[r2SCAN] KPt2S3 (space group R-3m, No. 166): density = 6.27 g/cm³, energy above competing phases = -49 meV/atom, cohesive energy = 4.32 eV/atom; vs experiment: KPt2S3 (phase not stated): density 6.44 g/cm³ (288 K)
[r2SCAN] LiCu2O2 (space group Pnma, No. 62): density = 5.51 g/cm³, energy above competing phases = -15 meV/atom, cohesive energy = 4.11 eV/atom
[r2SCAN] BaHf(PO4)2 (space group P-3m1, No. 164): density = 4.66 g/cm³, energy above competing phases = 8 meV/atom, cohesive energy = 6.25 eV/atom
[revTPSS] FeAl (space group P4/mmm): density = 5.90 g/cm³, states at Fermi level = 0.74 per eV per atom; vs experiment: FeAl (Pm-3m): density 5.6 g/cm³
[r2SCAN] KAlTe2 (space group I4/mcm): density = 4.07 g/cm³, cohesive energy = 3.21 eV/atom
[r2SCAN] KO3 (space group I4/mcm, No. 140): density = 2.21 g/cm³, energy above competing phases = 47 meV/atom, cohesive energy = 3.01 eV/atom
[r2SCAN+rVV10] Rb2Ge2Se5 (space group C2/c, No. 15): density = 4.09 g/cm³, energy above competing phases = -24 meV/atom, cohesive energy = 3.40 eV/atom; vs experiment: Rb2Ge2Se5 (phase not stated): density 4.04 g/cm³ (calculated from X-ray cell)
[r2SCAN] ZnAlSbTe (space group Pmn2_1, No. 31): density = 4.89 g/cm³, energy above competing phases = 9 meV/atom, cohesive energy = 2.88 eV/atom